DFT results

## ytterbium molybdenum sulfide YbMo6S8 [R-3], (01-12) slab, S-terminated, with half a plane of S and Mo beneath
r2SCAN results
work function: 5.19 eV

## huntite-type NdFe3(BO3)4, (11-23) slab, O-terminated, with half a plane of O, Nd, half a plane of B, half a plane of O, O, BO, half a plane of Fe and O beneath, from the bulk band edges
r2SCAN+U results
remark: 4f levels left out
ionization potential: 6.81 eV

## CsCl-type PdIn, (110) slab, PdIn-terminated, with PdIn beneath
r2SCAN results
surface energy: 0.88 J/m²

## BaPO3F [P21/c], (10-1) slab, OF-terminated, with F beneath
r2SCAN results
filled surface states above valence top: 0.21 eV
empty surface states below conduction bottom: 0.21 eV
tensile surface stress averaged over directions: 0.6 N/m

## platinum iodide PtI3 [C2/c], small electron polaron
r2SCAN+rVV10 results
remark: no self-trapped carrier was found
trapping energy: 0.00 eV

## Bi(HSeO3)(SeO3) [Cmc21], (100) surface, ending in 2 O over BiHSe2O2
r2SCAN+rVV10 results
surface energy: 0.30 J/m²

## thallium niobium sulfide Tl4Nb2S11 [P-1], (010) slab, S-terminated, with Tl, S, S, S, Nb and S beneath, from the bulk band edges
HSE06 results
ionization potential: 5.28 eV

## thiospinel CuIr2S4 [Fd-3m], (110) surface, ending in S over Ir and, on the other side, ending in CuIrS2 over S
r2SCAN results
mean surface energy: 1.10 J/m²
mean tensile surface stress averaged over directions: 0.6 N/m

## corundum-type In2O3 [R-3c], S on O's site, in the growth that favours it most
r2SCAN with HSE06 band edges results
remark: further charges may be stable
formation energy with Fermi level at valence band top (charge +4): -3.08 eV
formation energy with Fermi level at valence band top (charge +3): -1.46 eV
formation energy with Fermi level at valence band top (charge +2): -0.94 eV
formation energy with Fermi level at valence band top (charge +1): 0.63 eV
formation energy with Fermi level at valence band top (charge 0): 1.69 eV

## tungsten iron phosphide WFeP8 [P-31c], (10-10) slab, WP2-terminated, with 2 P beneath
r2SCAN results
surface energy: 1.38 J/m²

## magnesium gallium vanadium oxide MgGa2V3O8 [C2/m], (110) slab, Ga-terminated, with 3 O beneath and, on the other side, V-terminated, with Ga beneath
r2SCAN results
mean surface energy: 1.75 J/m²
mean tensile surface stress averaged over directions: 0.3 N/m

## WC-type MoN [P-6m2], dilute solid solution of indium
r2SCAN results
remark: it replaces Mo
heat of solution at saturation: 2.38 eV
change of volume: 5.5 Å³ per solute atom